First-principles data

DFT-HSE06 gives substitutional carbon on the silicon site in the vicinity of the polar-face 4H-SiC/SiO2 interface (5.2 Å into the amorphous SiO2 from interface 2, the C face, (000-1), of 4H-SiC against SiO2, at a site bonded to 4 O, Fermi level at the VBM of 4H-SiC, against graphite and Si) (remark: one site in one model; not converged with the cell's size; not checked against measurements) a formation energy (charge -2) of 15.48 eV.

rev-vdW-DF2//r2SCAN+rVV10 predicts that the etch step Cl2(g) → Cl (on 1 As) + Cl (on 1 Ga) (Cl2 breaking its Cl-Cl bond) on uncovered In0.5Ga0.5As (110) crystal face (1.46 nm² cell) (remark: not checked against measurements; the alloy is an ordered stand-in) has an activation barrier (from the start of the path) of 0.01 eV, a transition-state energy (relative to the separated reactants) of -0.76 eV and a reverse barrier of 1.92 eV.

LAK on r2SCAN geometries predicts that an O atom (bonded to 1 In and 3 Zn at 1.93 to 2.43 Å) in amorphous In-Zn oxide (In:Zn = 1:5) (defect-free, quenched sample 4) (remark: such values missed their lab check; a learned potential made the glass) has a quadrupole coupling C_Q of ¹⁷O of 2.45 MHz.

DFT-HSE06 gives O_i point defect near the interface of a-Al2O3 on a-In3GaZn2O8 (2.5 Å into the amorphous In3GaZn2O8 from interface 2, bonded to 1 Ga + 2 In + 1 Zn at charge +1, bonded to 3 In + 1 Zn at charge -2) (remark: one site in one model) a net spin moment (charge state -1) of 1 μB, a length of the O atom's shortest bond, to Zn (charge state -1) of 2.104 Å, an intrinsic atomic orbital (IAO) charge of the O atom (charge state -1) of -0.74 e and a largest Hirshfeld spin of one atom, on O (charge state -1) of 0.50 μB.